According to rev-vdW-DF2, MoO$_{2}$Cl/Mo(321) (remark: this method missed its lab check on binding energies) has a ΔG of adsorption at 200 °C and a pressure of 10 Pa, harmonic adsorbate model of -5.20 eV, a ΔG of adsorption at 300 °C and a pressure of 10 Pa, harmonic adsorbate model of -4.90 eV and a ΔG of adsorption at 400 °C and a pressure of 10 Pa, harmonic adsorbate model of -4.60 eV. According to r2SCAN+rVV10, rutile TiO2 with 1 Hf for Ti in 8 formula units ((101) film clamped to the lattice of MoO2, space group P1) (remark: not checked against measurements; for one orientation of the dopants) has an effective CN of Hf atoms of 6, a maximum displacement d$_{max}$ of Hf from its ideal site of 0.02 Å and a maximum displacement d$_{max}$ of O from its ideal site of 0.14 Å. According to PBEsol + harmonic transition-state theory on rescaled r2SCAN geometries and vibrations, H migration by the interstitial mechanism in RhSi (Pnma) (no tunneling, in the fastest direction, nearly isotropic, under 1 bar of H2, as if the solution stayed dilute and no compound formed) (remark: not checked against measurements) has a log₁₀[Φ/(atoms m⁻¹ s⁻¹)] at 100 °C of 7.1, a log₁₀[Φ/(atoms m⁻¹ s⁻¹)] at 400 °C of 12.5 and a log₁₀[Φ/(atoms m⁻¹ s⁻¹)] at 800 °C of 15.0. According to r2SCAN+rVV10, the reaction Si-F + HCl → Si-Cl + HF of one molecule with one Si-F bond in fluorosilicate glass (SiOF) with 7% F (modelled as Si36F8O68) (at one 1.58 Å bond picked for a low transition state, with the attacked Si bonded to F at 1.58, O at 1.60, O at 1.61 and O at 1.61 Å, and the leaving F to 1 Si, in the product) (remark: the glass is a bond-switching model) has a partial charge of the attacked silicon from Bader analysis of 3.20 e and a partial charge (Bader) on the molecule's Cl of -0.76 e. At the B2GP-PLYP-D3(BJ)//ωB97X-D3(BJ) level, the gas-phase dissociative ionization e⁻ + GaCl2(OSiMe3) → GaCl(OSiMe3) + Cl⁺ + 2 e⁻ (remark: not checked against measurements) shows a thermodynamic energy threshold E$_{thr}$ at 0 K of 17.09 eV. At the harmonic transition-state theory on r2SCAN+rVV10//rev-vdW-DF2 level, the splitting of surface-bound HF into adsorbed fluorine and hydrogen atoms on Co(0001) (remark: the same calculation in rev-vdW-DF2 missed its lab check on barriers) shows a 200 °C forward rate constant, log10(k/s⁻¹) of 8.1, a 300 °C forward rate constant, log10(k/s⁻¹) of 8.7, a 400 °C forward rate constant, log10(k/s⁻¹) of 9.1, a log10 of the backward rate constant in site⁻¹ s⁻¹ at 300 °C and unit coverages of -1.3 and a log10 of the reactive sticking coefficient at 300 °C of -3.0. According to PBEsol + a Boltzmann size-effect model, A15 Mo3Al (Pm-3n) (averaged over orientations, single crystal with fully diffuse surfaces) (remark: not checked against measurements; its bulk resistivity comes from a calculation that missed its lab check) has a square-wire resistivity at 295 K and 5 nm linewidth of 47.1 micro-ohm cm, a square-wire resistivity at 295 K and 10 nm linewidth of 32.6 micro-ohm cm, a square-wire resistivity at 295 K and 20 nm linewidth of 25.4 micro-ohm cm and a square-wire resistivity at 295 K and 50 nm linewidth of 21.4 micro-ohm cm. According to ωB97M-V//ωB97X-D3(BJ), the fragmentation of gaseous ZrF$_{3}$Cl⁺ to ZrF$_{3}$⁺ and a neutral Cl atom (remark: not checked against measurements) has an energy change on dissociation at 0 K of 1.11 eV. At the PBE0-D3(BJ)//ωB97X-D3(BJ) level, the gas-phase dissociative ionization e⁻ + Al(OEt)3 → Al(OEt)2 + OEt⁺ (rearranged) + 2 e⁻ (remark: not checked against measurements) shows a thermodynamic energy threshold E$_{thr}$ at 0 K of 10.99 eV. At the DFT (r2SCAN) level, C on O's site next to Si on Hf's site in monoclinic HfO2 (P21/c) (charge +3, at a 3-fold site of O, C1 symmetry, local vibrational mode: the highest of 2, mainly a stretch of O-C) (remark: its lab check passed, but had no case like this) shows a harmonic vibrational frequency shift on substituting ¹³C for the defect's ¹²C of -30.8 1/cm, a Δω$_{harm}$ (²⁸Si→³⁰Si at defect Si) of -0.9 1/cm and a harmonic isotopic shift on replacing ¹⁶O with ¹⁸O at a site 1.33 Å from the defect's C of -21.7 1/cm. At the ωB97M-V//ωB97X-D3(BJ) level, the polar dissociation of an isolated Mo(CO)(PH$_{3}$) molecule to Mo(CO)⁻ and PH$_{3}$⁺ by electron impact (remark: not checked against measurements; a ground state's spin is unsure; spin-contaminated; the neutral has a lower form) shows a thermodynamic energy threshold E$_{thr}$ at 0 K of 9.99 eV. At the detailed balance with unit sticking on r2SCAN+rVV10//rev-vdW-DF2 level, SiH$_{4}$ on Si-terminated tetragonal MoSi$_{2}$(112) (remark: the same calculation in rev-vdW-DF2 missed its lab check on binding energies) shows a log10 k$_{des}$ (s⁻¹) at 200 °C of 11.5, a log10 k$_{des}$ (s⁻¹) at 300 °C of 11.7 and a log10 k$_{des}$ (s⁻¹) at 400 °C of 11.9. According to collision-limit rate theory on PW6B95-D3(BJ)//ωB97X-D3(BJ), the insertion channel of the gas-phase SiF$_{2}$ + ScCl$_{3}$ reaction leading to Sc(SiClF$_{2}$)Cl$_{2}$ (remark: the same calculation in ωB97M-V missed its lab check on rates; no saddle was found, and the real rate may be far lower; one step's saddle wasn't found in DFT; may be far slower at low pressure; the bond is only partly broken in the product) has a log10 rate constant (upper bound, cm3 molecule-1 s-1, 100 °C, high-P limit) of -9.5, a log10 rate constant (upper bound, cm3 molecule-1 s-1, 200 °C, high-P limit) of -9.4, a log10 rate constant (upper bound, cm3 molecule-1 s-1, 300 °C, high-P limit) of -9.4 and a log10 rate constant (upper bound, cm3 molecule-1 s-1, 400 °C, high-P limit) of -9.4. According to r2SCAN-D4//ωB97X-D3(BJ), SeS(g) + e⁻ → Se(g) + S⁻(g) (remark: not checked against measurements) has a thermodynamic energy threshold E$_{thr}$ at 0 K of 2.01 eV. At the harmonic transition-state theory on rev-vdW-DF2 level, the reaction Rh(cod)* → Rh(cyclo[CH2CH2CHCHCH2CHCHCH])* + H* on Rh(111) (cod: 1,5-cyclooctadiene) (remark: this method missed its lab check on barriers) shows a 200 °C forward rate constant, log10(k/s⁻¹) of 3.3, a 300 °C forward rate constant, log10(k/s⁻¹) of 4.9, a 400 °C forward rate constant, log10(k/s⁻¹) of 6.0 and a log10 of the backward rate constant in site⁻¹ s⁻¹ at 300 °C and unit coverages of 4.9. At the r2SCAN ΔSCF level, interstitial H in alpha-quartz GeO2 (P3121) (charge +1, atom: O with 1 H at 1.00 Å and 2 Ge at 1.88 to 1.90 Å, 1.0 Å from the defect) (remark: such values missed their lab check) shows an O 1s BE shift vs. pristine crystal of 3.11 eV, an initial-state component of the oxygen 1s XPS chemical shift, referenced to the defect-free host of 2.78 eV and a screening contribution to the O 1s binding-energy shift with respect to the pristine crystal of 0.33 eV. According to PBEsol on r2SCAN+rVV10 geometries, a coherent, periodic (110) multilayer of perovskite-phase SrTiO$_{3}$ and CaTiO$_{3}$ (1 and 1 cation planes in turn, stress-free, space group P42mc, pseudocubic axes a ≤ b) (remark: not checked against measurements) has an average BEC of Sr along a of 2.50 e, an average Sr Born charge Z* parallel to b of 2.50 e, a site-averaged BEC of Sr along c of 2.57 e, an average BEC of Ca along a of 2.51 e, an average Ca Born charge Z* parallel to b of 2.51 e and a site-averaged BEC of Ca along c of 2.57 e. At the hybrid DFT (HSE06) level, F on O's site next to N on O's site in beta-Ga2O3 (C2/m) (in its lowest form at each charge) (remark: the supercell may bias an open shell's anisotropy; not checked against measurements) shows a gradient of formation energy against tensile biaxial strain, (001) plane, charge +1, p-type limit (E$_{F}$ at VBM) of -85 meV/% and a formation energy strain slope, uniaxial tension ∥ [100], q = +1, E$_{F}$ − E$_{VBM}$ = 0 of -2 meV/%. At the r2SCAN + a Boltzmann size-effect model level, palladium silicide (P-62m) ((10-11) top surface, current along [-12-10], single crystal with fully diffuse surfaces) (remark: not checked against measurements; its bulk resistivity comes from a calculation that missed its lab check; the phonons aren't converged) shows a thin-film resistivity at 295 K and 5 nm thickness of 49.2 micro-ohm cm, a thin-film resistivity at 295 K and 10 nm thickness of 37.0 micro-ohm cm and a thin-film resistivity at 295 K and 20 nm thickness of 30.6 micro-ohm cm. At the scalar-relativistic r2SCAN level, the Sb–Ta pair (neutral atoms, isolated) (lowest electronic state found, spin-unrestricted) shows a net number of unpaired spins at a separation of 1 Å of 0.00, a net number of unpaired spins at a separation of 1.1 Å of 2, a net number of unpaired spins at a separation of 1.2 Å of 2, a net number of unpaired spins at a separation of 1.3 Å of 2, a net number of unpaired spins at a separation of 1.8 Å of 2 and a net number of unpaired spins at a separation of 2 Å of 2. At the RPBE + harmonic transition-state theory on rescaled rev-vdW-DF2 geometries and vibrations level, outdiffusion of oxygen at the Al$_{3}$Ti(110) surface with Al termination (the most weakly bound atom of an adsorbed layer of 10.0 O atoms/nm² (7 per cell), with the others left on the surface, from its most stable site up to 2.15 Å deep to that on the surface) (remark: not checked against measurements; the layer reconstructs the surface, and other reconstructions may be lower; metastable, as a structure with another adatom moved lies lower; rough, as the saddle is mainly a motion of other atoms) shows a base-10 logarithm of the rate constant in s⁻¹ at 200 °C of 6.7, a base-10 logarithm of the rate constant in s⁻¹ at 300 °C of 7.8 and a base-10 logarithm of the rate constant in s⁻¹ at 400 °C of 8.5. According to CCSD(T)//PBE0-D3(BJ), the gas-phase reaction As(OSiMe3)3 → As(OSiMe3)2 + OSiMe3 (remark: not checked against measurements) has an enthalpy of bond dissociation at 298 K of 405.6 kJ/mol. At the DFT (r2SCAN) level, Si (Fd-3m) with C on 0.463% of the Si sites (2.3×10²⁰ cm⁻³) (periodic array of neutral dopants, at the undoped r2SCAN lattice, no spin-orbit coupling) (remark: not checked against measurements) shows an impurity scattering potential for electrons (rms matrix element times cell volume) at q = 0.39 Å⁻¹ and 0.00 eV from the conduction band edge of 32 eV Å³. At the TASK on r2SCAN+rVV10 geometries level, (001)-oriented polar orthorhombic Hf$_{0.5}$Zr$_{0.5}$O$_{2}$ (space group Pca2_1) between short-circuited titanium-terminated TiN(111) electrodes (8 cation planes thick, ordered alloy, rock-salt TiN strained to fit the film, abrupt single-domain model, polarization counted from cubic fluorite, with 1/2 N added for each outermost cation at its top interface, polarized toward the top interface) (remark: not checked against measurements; a band edge is near the Fermi level in r2SCAN+rVV10, so carriers may spill into the film; the reference film became distorted at an interface) shows a top-interface n-type SBH change from its stoichiometric value of -0.36 eV. At the scalar-relativistic ωB97M-V level, an isolated pair of neutral V and Ba atoms (lowest electronic state found, spin-unrestricted) (remark: unlike r2SCAN's) shows a net number of unpaired spins at a separation of 1.8 Å of 1. At the ωB97X-D3(BJ) level, gaseous SbO(OH)⁻ (doublet, anion of: hydroxooxoantimony) shows a ZPE of 0.407 eV. At the DFT (r2SCAN) level, a Zn atom (bonded to 3 O and 1 H; to 4 O without the defect; 1.75 Å from the defect) at interstitial H (charge -1; as H on metal; nearest metals Ga at 1.6 Å, Zn at 1.7 Å, In at 3.3 Å, Ga at 3.4 Å and In at 3.4 Å) in InGaZnO$_{4}$ in a low-density amorphous state at 5.24 g/cm³ (remark: such values missed their lab check; a learned potential made the glass; usually not the lowest form at this charge) shows a QCC C_Q for Zn-67 of -20.7 MHz and an electric-field-gradient (EFG) asymmetry η of 0.20. According to r2SCAN on HSE06 geometries, C on O's site next to C on O's site in α-quartz SiO2 (P3221) (charge +1, spin 1/2, about C1 symmetry, nucleus: C with 1 C at 1.30 Å and 2 Si at 1.82 to 1.88 Å, part of the defect, 1.3 Å from the atom with the most spin) (remark: this charge is never the stable one) has an integrated spin magnetization in the atom's Voronoi volume of 0.214 electrons. According to DFT (PBEsol), Hf$_{0.5}$Zr$_{0.5}$O$_{2}$:La (Pca2₁, 6.25% cation-site substitution, 1.56% of O sites vacant for charge balance) ((111) film at -2% biaxial strain, one quasi-random Hf15Zr15La2O63 cell, single domain, axis 1 the long one and 3 along the polarization as counted from fluorite) (remark: not checked against measurements) has a piezoelectric stress coefficient e$_{33}$ of -1.65 C/m², a piezoelectric stress coefficient e$_{31}$ of -1.00 C/m², a piezoelectric stress coefficient e$_{32}$ of -1.73 C/m², a piezoelectric stress coefficient e$_{15}$ of -0.10 C/m² and a piezoelectric stress coefficient e$_{24}$ of 0.72 C/m². According to ωB97M-V/C-PCM//B3LYP-D4, aqueous Si–N bond cleavage by OH⁻ at a SiH-NH corner site of the Si$_{4}$(NH)$_{6}$ cage model of silicon nitride (other corners H-terminated) (3 further explicit waters, etchant at 1 mol/L, associative path) (remark: this method missed its lab check) has a ΔG of the reactant complex vs. separated reactants (25 °C) of 30.0 kJ/mol, a ΔG of TS1 for Si-O bond formation at 25 °C with respect to the separate reactants of 44.9 kJ/mol, a Gibbs free energy of the intermediate (adduct) relative to the separated reactants at 25 °C of 18.1 kJ/mol, a G$_{rel}$ of transition state 2 (H transfer and Si–N bond rupture, 25 °C, zero at the isolated reactants) of 35.1 kJ/mol and a product-complex free energy at 25 °C, referenced to the free reactants of -92.1 kJ/mol. According to DFT (r2SCAN), an ordered substitutional alloy with Sn occupying 1/32 of the Si sites in silicon (Fd-3m) (neutral Si31Sn cell of symmetry I-43m, in shear on (111) along [11-2], other stresses relaxed) has a relative change in shear-plane spacing at 42% shear strain of -2.0 %. According to LDA on r2SCAN+rVV10 geometries, a short-circuited VN(110)/Hf$_{0.5}$Zr$_{0.5}$O$_{2}$(001)/VN(110) capacitor with a ferroelectric Pca2_1 film (8 cation planes thick, ordered alloy, rock-salt VN strained to fit the film, single domain, polarization counted from cubic fluorite) (remark: the same calculation in HSE06 missed its lab check; the electrode is strained by up to 6.4%; an electrode reconstructed; an interface reacted) has an electron barrier Φ$_{e}$ at the interface with negative bound polarization charge of 1.65 eV, an electron SBH at the interface on the head side of the polarization vector of 1.36 eV, a Schottky barrier for holes Φ$_{Bp}$ (P away from the contact) of 2.35 eV and a hole SBH at the interface on the head side of the polarization vector of 2.64 eV.